Computed values

When a (11-20)-oriented Ni$_2$AsBi surface [P-6m2, hexagonal] (film thickness 5.7 Å) is calculated with DFT (PBE), the density of states within about 0.2 eV of the Fermi energy is 0.806 states/eV per atom.
We ran RPBE on the (010) surface of CuIn2 [C2/m] (8.6 Å film) (remark: doubtful) and found that its density of states within about 0.2 eV of the Fermi energy is 0.499 states/eV per atom.
We ran optB88-vdW on a (100)-oriented Ti$_3$Zr$_2$HfN$_6$ surface [C2/m, monoclinic] (film thickness 14.0 Å) and found that its density of states within about 0.2 eV of the Fermi energy is 0.417 states/eV per atom.
We ran DFT (PBE) on a (001)-oriented ullmannite-type PdSbS surface (film thickness 9.4 Å) and found that its density of states within about 0.2 eV of the Fermi energy is 0.441 states/eV per atom.
We ran DFT (PBEsol) on a (100)-oriented MnP-type palladium monosilicide surface (film thickness 11.1 Å) and found that its density of states within about 0.2 eV of the Fermi energy is 0.372 states/eV per atom.
We ran DFT (PBE) on the (010) surface of TaNbC2 [C2/m] (6.3 Å film) and found that its density of states within about 0.2 eV of the Fermi energy is 0.417 states/eV per atom.
When the (001) surface of Mn2Fe3 [Immm] (12.5 Å film) is calculated with DFT (PBE) (remark: doubtful), the density of states within about 0.2 eV of the Fermi energy is 1.400 states/eV per atom, the spin polarisation in the vicinity of the Fermi level is -20.18 % and the maximum atom-resolved spin moment is 2.314 μB.
When a (0001)-oriented ZnPd$_3$ surface [P6$_3$/mmc, hexagonal] (film thickness 9.0 Å) is calculated with DFT (PBE), the density of states within about 0.2 eV of the Fermi energy is 1.049 states/eV per atom.